At the MACE-MPA-0 (machine-learned potential) level, GdScSb (P4/nmm) shows an incompressibility of 69 GPa. According to PBEsol, ordered Zn4Al0.5Ga0.5 (C2/m) has an incompressibility of 83 GPa. According to PET-MAD-S 1.6 (machine-learned potential), Sr2Zn3 (Cmce) has an incompressibility of 34 GPa. At the PET-OMAD-S (machine-learned potential) level, Ag13In2 (P-1) shows an incompressibility of 105 GPa. According to PBEsol, Mg4Ag5Bi (P4/mmm) has an incompressibility of 73 GPa. According to PBEsol, CaLa4Y (P4/mmm) has an incompressibility of 27 GPa. According to PBEsol, CaPtGa (P-6m2) has an incompressibility of 73 GPa. According to MACE-MPA-0 (machine-learned potential), ordered Mg0.2Cd0.4Zn0.4Se (R3m) has an incompressibility of 46 GPa. According to SevenNet-0 (machine-learned potential), ordered AlP0.4As0.2Sb0.4 (Imm2) has an incompressibility of 65 GPa. According to MEAM (force field), VNi5 (C2/m) has an incompressibility of 193 GPa. According to PET-OMAD-S (machine-learned potential), Sn6Si3Ge (R3m) has an incompressibility of 51 GPa. According to HSE06, YAu3 (Pmmn) has an incompressibility of 108 GPa. At the PET-OMAD-S (machine-learned potential) level, ordered LiSrAs0.5P0.5 (Pmc2_1) shows an incompressibility of 41 GPa. According to PET-MAD-S 1.6 (machine-learned potential), Fr2NiCl6 (Fm-3m) has an incompressibility of 24 GPa. According to PBEsol, Sr4AlGa5 (Amm2) has an incompressibility of 39 GPa. According to PBEsol, BeCd3Te4 (P-43m) has an incompressibility of 45 GPa. At the r2SCAN+D3(BJ) level, TiHf2TaSe8 (P2/m) shows an incompressibility of 37 GPa. According to r2SCAN, aluminum monotelluride (Fm-3m) has an incompressibility of 57 GPa. At the MACE-MPA-0 (machine-learned potential) level, Fe4PdPtNi10 (P2/m) shows an incompressibility of 206 GPa. According to PET-OMat-S (machine-learned potential), Pd3RhNi4As2P2 (I4mm) has an incompressibility of 164 GPa. According to PBEsol, MgZnHg4Se6 (Cm) has an incompressibility of 52 GPa. According to PBEsol, Zr2W2C3 (R-3m) has an incompressibility of 279 GPa. At the PET-OMAD-S (machine-learned potential) level, ordered Hg0.5Zn0.5Se0.25Te0.75 (P3m1) shows an incompressibility of 46 GPa. According to r2SCAN, Sc4CSeS2 (I4/mmm) has an incompressibility of 105 GPa.